Calculated properties

HSE06 on r2SCAN geometries run on indium gallium oxide (amorphous, 2 In per 1 Ga), In atom (bonded to 6 O at 2.05 to 2.60 Å), defect-free, melt-quenched sample 2 (remark: such values missed their lab check, which had only other elements; a learned potential made the glass) finished: ¹¹⁵In quadrupolar coupling constant C_Q = -371 MHz
r²SCAN run on gallium zinc oxide (amorphous, 1 Ga per 1 Zn), H atom (neighbours Zn at 1.73 Å (which has 4 O), Zn at 2.00 Å (4 O); nearest O at 2.56 and 2.62 Å) with the most spin in its sphere at interstitial H (charge 0; as H on metal; nearest metals Zn at 1.7 Å, Zn at 2.0 Å, Ga at 3.0 Å, Ga at 3.1 Å and Ga at 3.1 Å) (remark: a learned potential made the glass; this form is never the stable one in HSE06) finished: A_iso(¹H) = 772 MHz, principal hyperfine parameter A_ii of ¹H (smallest in magnitude) = 770 MHz, principal ¹H hyperfine coupling constant of intermediate magnitude = 772 MHz, largest-magnitude eigenvalue of the ¹H hyperfine matrix = 773 MHz
r2SCAN+rVV10 run on wurtzite Ga0.75Sc0.25N containing 16.7 at.% yttrium relative to total cations, no applied stress, one SQS realization with cell contents Ga28Sc12Y8N48 finished: ECN of N = 3.7, mean interatomic distance from N to its bonded neighbors = 2.019 Å
HSE run on interstitial oxygen in amorphous indium gallium oxide (In:Ga = 1:5), at a site where it rests at charge 0 as a peroxide ion, with O bonded to Ga at 1.88 Å, Ga at 1.96 Å, and O bonded to Ga at 1.87 Å (remark: a learned potential made the glass; not checked against measurements, and a related check on crystals missed; a single hole may be bound too weakly; one site in one model) finished: effective correlation energy U = -0.78 eV
DD-r2SCAN run on wurtzite AlN (space group P63mc), Si on Al's site next to a vacancy of N, in its lowest form at each charge (remark: not checked against measurements) finished: defect relaxation volume for q = 0 = -2.1 Å^3, dE_f/dε for biaxial strain in the (001) plane, tension positive, q = 0 = 272 meV/%, ∂E_form/∂ε for [100] uniaxial loading with free lateral relaxation, tensile strain positive, charge 0 = 97 meV/%
r2SCAN+rVV10 run on free-standing (111) slab of monoclinic (P21/c) HfO2 with 5 cation layers, each surface carrying 1 added HCl per 49 Å² (remark: not checked against measurements; sensitive to the arrangement of H; the k-mesh can miss a band edge) finished: VBM depth below the mean vacuum level of the two faces = 7.78 eV, electron affinity referenced to the mean vacuum level of the two surfaces = 3.37 eV, calculated electronic band gap (counting any surface states) = 4.41 eV
optB88-vdW//rev-vdW-DF2 run on the reaction N(CH3)2* + HCOOH* → HN(CH3)2* + HCOO* on Mo(110) (remark: not checked against measurements) finished: reaction energy relative to isolated adsorbed species, without coadsorbate interactions = -0.40 eV
HSE06 on r2SCAN geometries run on amorphous InGaZnO4 quenched at 270 K/ps, O atom (bonded to 1 In, 1 Ga and 2 Zn; 3.43 Å from the defect) at an O vacancy holding one H (charge +1; as H on metal; the missing O was bonded to 1 In and 3 Zn; nearest metals Zn at 1.9 Å, Zn at 1.9 Å, Zn at 2.3 Å, In at 2.4 Å and Ga at 3.6 Å) (remark: such values missed their lab check; a learned potential made the glass) finished: ¹⁷O QCC (C_Q) = -3.22 MHz
PBEsol + Boltzmann transport with a constant mean free path run on cubic Cd3In (space group Pm-3m, No. 221), at the r2SCAN equilibrium geometry (remark: the same calculation in r2SCAN missed its lab check; the lattice has imaginary phonons at 295 K in one or more functionals) finished: apparent carrier concentration from the magnitude of the mean Hall coefficient at 295 K = 24.4 ×10²² cm⁻³, Hall mobility at 295 K normalized to a 1 nm mean free path = 0.296 cm² V⁻¹ s⁻¹
r2SCAN+rVV10 run on pristine β-Si3N4(0001), band of the symmetric C-H stretch of CH2 bonded to C and N (one mode per cell) at the reacting site after the step Hf(NEtMe)4 → Hf(NEtMe)3* + NEtMe*, cell area 1.5 nm² (remark: the product may have lower forms) finished: d_avg of the bonds involved in the stretching mode = 1.109 Å, Cartesian force constant of the bonded pair projected onto the bond axis = 25.5 eV/Å²
r2SCAN on r2SCAN+rVV10 geometries run on gaseous 1-ethylcyclopentadiene (EtCpH), C atom (bonded to 2 H and 2 C; C-C 1.50 Å), isolated molecule finished: ground-state partial charge on C from Bader analysis = -0.02 e, net Bader charge of the core-ionized carbon atom, core-hole charge included = -1.15 e
r2SCAN with semicore states run on Ga2O3 with an amorphous structure, Ga atom (bonded to 5 O at 1.86 to 2.15 Å), defect-free, melt-quenched sample 4 (remark: such values missed their lab check; a learned potential made the glass) finished: C_Q (e²qQ/h) of ⁷¹Ga = -12.8 MHz
a collision-limit estimate on ωB97M(2)//PBE0-D3(BJ) with Lindemann falloff run on gas-phase reaction Ti(CH3)2Cp2 → Ti(CH3)2Cp + Cp (remark: not checked against measurements) finished: upper-limit log10 k (k in s⁻¹) at 300 °C with 100 Pa of N2 as bath gas = -9.2
scalar-relativistic r2SCAN run on neutral K atom interacting with a neutral Bi atom in vacuum, putative electronic ground state finished: E_HOMO at R = 0.7 Å = -3.72 eV, E_HOMO at R = 0.8 Å = -2.83 eV, E_HOMO at R = 0.9 Å = -3.47 eV, E_HOMO at R = 1 Å = -4.33 eV, E_HOMO at R = 1.1 Å = -4.27 eV, E_HOMO at R = 1.2 Å = -4.16 eV
rev-vdW-DF2//r2SCAN+rVV10 run on CoCp2 adsorbed on a free monolayer of MoS2, with one top S in 16 missing, associative (non-dissociative) adsorption at 0.72 nm⁻² (remark: not checked against measurements; the gap nearly closes, so it's sensitive to the cell and method) finished: E_slab+ads − E_slab − E_ads,free = -1.16 eV
PBEsol ΔSCF on r2SCAN geometries run on wurtzite zinc(II) oxide (space group P6_3mc, No. 186), H-Mg pair (H(i)–Mg(Zn)), charge +1, atom: Mg with 4 O at 1.94 to 2.00 Å, part of the defect (remark: such values missed their lab check, which had only other elements; the frozen core may make Mg's shifts 10 to 20% too large) finished: Mg 2p XPS chemical shift vs. Mg on the Zn site (q = 0) = 0.65 eV
RPBE//rev-vdW-DF2 run on the reaction AlF2I* → AlFI* + F* on Al-terminated Al3Ta(110) (remark: this method puts whole depositions too far uphill) finished: reaction energy relative to isolated adsorbed species, without coadsorbate interactions = 0.69 eV
transition-state theory on RPBE with PBEsol's prefactor run on single adsorbed titanium atom on a pseudomorphic titanium double layer supported on Ta(110) (remark: not checked against measurements; the added element's arrangement is assumed) finished: hop frequency per pathway in the second easiest direction at 25 °C = 8.3e+08 s⁻¹, hop frequency per pathway in the second easiest direction at 100 °C = 3.5e+09 s⁻¹, hop frequency per pathway in the second easiest direction at 250 °C = 1.8e+10 s⁻¹, hop frequency per pathway in the second easiest direction at 400 °C = 4.5e+10 s⁻¹
r2SCAN+rVV10 run on pristine ruthenium (0001) substrate, Cl atom (in Cl3Mo; bonded to Mo, and to 2 Ru of the surface) of the adsorbed product of the step MoCl4* → MoCl3* + Cl* (earlier: MoCl5 dissociates at its bond to Cl), adsorbed at a surface density of 0.99 × 10¹⁴ per cm² (remark: the product may have lower forms) finished: interatomic distance between bonded Cl and Mo atoms = 2.58 Å, shortest Cl(adsorbate)–Ru(surface) bond length = 2.46 Å, distance from Cl to the farthest surface Ru atom bonded to it = 2.72 Å, height relative to the topmost heavy atom of the surface before adsorption = 2.3 Å
r²SCAN run on a-InGaZnO (In:Ga:Zn = 10:1:1), In atom (bonded to 5 O; 3.34 Å from the defect) at an O vacancy holding one H (charge -1; as H on metal; the missing O was bonded to 4 In; nearest metals In at 1.7 Å, In at 1.9 Å, In at 2.2 Å, In at 3.1 Å and In at 3.7 Å) (remark: such values missed their lab check, which had only other elements; a learned potential made the glass; it may ionize in a larger cell; metals trap two of the electrons, and in HSE06 such forms are almost never as stable as charge +1) finished: ¹¹⁵In quadrupolar coupling constant C_Q = -213 MHz, asymmetry η_Q of the quadrupole coupling tensor = 0.40
HSE06 on r2SCAN geometries run on a-InGaZnO (In:Ga:Zn = 1:1:4), O atom (bonded to 3 In; to 3 In and 1 Zn without the defect; 3.19 Å from the defect) at interstitial H (charge -1; as H on metal; nearest metals In at 1.8 Å, Ga at 2.4 Å, Zn at 2.6 Å, Zn at 2.7 Å and Ga at 3.3 Å) (remark: such values missed their lab check; a learned potential made the glass; usually not the lowest form at this charge) finished: ¹⁷O QCC (C_Q) = -2.36 MHz
rev-vdW-DF2 run on SiCl3OCH(CH2N(CH3)2)(CH3)(ad) → dmap(ad) + SiCl3(ad) on the Ni/Si termination of NiSi(111), dmap: 1-dimethylamino-2-propoxide (remark: this method missed its lab check; it probably has a faster way to split; only an estimate, as no saddle converged) finished: intrinsic activation energy of the surface step, from the adsorbed reactant = 1.10 eV, E_TS − E(gas-phase reactant) = -0.39 eV
r2SCAN+rVV10 run on a parallel bilayer of WSe2 sliding from AbA BcB to AbA CaC stacking, under a vertical pressure of 2 GPa, sites lettered from the bottom, anions in capitals (remark: not checked against measurements) finished: lattice constant (fixed at the monolayer value) = 3.303 Å, change in the electrostatic potential offset (upper vacuum plateau minus lower) = 146.9 mV, switchable 2D sheet polarization (half the size of the change in dipole per area normal to the plane) = 0.650 pC/m, E_barrier for interlayer sliding = 26.31 meV per unit cell, areal sliding energy barrier = 2.784 meV Å⁻², maximum interlayer shear stress = 732 MPa
r2SCAN-D4//ωB97X-D3(BJ) run on gas-phase dissociation SnH3(NHMe) → SnH3 + NHMe (remark: not checked against measurements) finished: D_0 = 2.54 eV
LAK on r2SCAN geometries run on a-InGaZnO (In:Ga:Zn = 1:4:1), O atom (bonded to 1 In and 2 Ga; 3.35 Å from the defect) at an O vacancy (charge +2; the missing O was bonded to 1 In and 2 Ga; nearest metals Ga at 2.4 Å, In at 2.5 Å, Ga at 2.9 Å, Ga at 2.9 Å and Ga at 3.3 Å) (remark: such values missed their lab check; a learned potential made the glass) finished: ¹⁷O QCC (C_Q) = 4.72 MHz
harmonic transition-state theory on r2SCAN+rVV10//rev-vdW-DF2 run on the reaction CH3CH(CH3)NC(CH3)NC(CH2)CH2* + O* → CH3C(CH3)NC(CH3)NC(CH2)CH2* + OH* on Cu(111) (remark: the same calculation in rev-vdW-DF2 missed its lab check on barriers) finished: log10(k_f/s⁻¹) at 200 °C, per site at unit coverages = 2.1, log10(k_f/s⁻¹) at 300 °C, per site at unit coverages = 4.0, log10(k_f/s⁻¹) at 400 °C, per site at unit coverages = 5.4, log10 of the reverse reaction rate per site in s⁻¹ at unit coverages and 300 °C = 4.3
ωB97M-V//ωB97X-D3(BJ) run on gas-phase dissociative ionization e⁻ + WPhCl5 → WCl5⁺ + Ph + 2 e⁻ (remark: not checked against measurements) finished: thermochemical threshold at 0 K = 10.08 eV
B2GP-PLYP-D3(BJ)//ωB97X-D3(BJ) run on gas-phase DI process e⁻ + Mo(CO)2(NH3) → 2e⁻ + Mo(CO)(NH3)⁺ + CO (remark: not checked against measurements; a ground state's spin is unsure) finished: thermochemical threshold at 0 K = 7.73 eV
r²SCAN run on Ga dangling bond (backed by three N) with added Cl near the interface of Al2SiO5 on GaN(0001), 0.8 Å deep in GaN, interface 1, Ga-face (0001) GaN/Al2SiO5 (remark: one site in one model; the site was built around H, so may be tight; a lower structure may be missing; the passivant also bonds to other atoms; not checked against measurements) finished: energy released on binding a free Cl atom, with the defect in charge state 0 both before and after = 2.54 eV, energy cost of removing the bound Cl as a free atom with the Fermi energy at the valence band edge E_v of GaN = 0.31 eV, binding energy relative to an isolated Cl atom with the Fermi level at midgap of GaN (positive = bound) = 1.49 eV, Cl binding energy relative to the gas-phase atom (positive when bound, electron chemical potential at the GaN CBM) = 2.54 eV
HISS run on extra O atom at an interstitial site near the amorphous Al2O3/amorphous InGaZnO4 interface, 0.8 Å into the amorphous InGaZnO4 from interface 1, bonded to 1 O at charge +2, bonded to 1 Al + 1 Ga + 1 Zn at charge -2 (remark: one site in one model; the same calculation in HSE06 missed its lab check) finished: thermodynamic charge-state transition energy (+2/+1) measured from the valence band top of amorphous InGaZnO4 = 1.53 eV
HSE06 (partly with r2SCAN force constants) + T-matrix and Boltzmann transport run on 3C-SiC (space group F-43m), Mo on Si's site, charge +2, no free-carrier scattering, 1e20 defects/cm³ (remark: the same calculation in r2SCAN missed its lab check on dopants that give free carriers; the defect's scattering is probably a little low; from a small supercell, whose images affect the defect strongly) finished: mean phonon scattering rate at 2 THz due solely to defect-induced IFC changes = 0.19 ns⁻¹, mean phonon scattering rate at 3 THz due solely to defect-induced IFC changes = 0.97 ns⁻¹, mean phonon scattering rate at 4 THz due solely to defect-induced IFC changes = 3.0 ns⁻¹, mean phonon scattering rate at 6 THz due solely to defect-induced IFC changes = 13 ns⁻¹, mean phonon scattering rate at 8 THz due solely to defect-induced IFC changes = 48 ns⁻¹, mean phonon scattering rate at 12 THz due solely to defect-induced IFC changes = 53 ns⁻¹
HSE06 on r2SCAN+rVV10 geometries run on Y-Ta co-doped Pbcn Hf0.5Zr0.5O2 (12.5 cat.% Y, 12.5 cat.% Ta), no applied stress, one SQS realization with cell contents Hf12Zr12Y4Ta4O64 (remark: not checked against measurements) finished: ΔE relative to the polar Pca2_1 phase = -2.6 meV per formula unit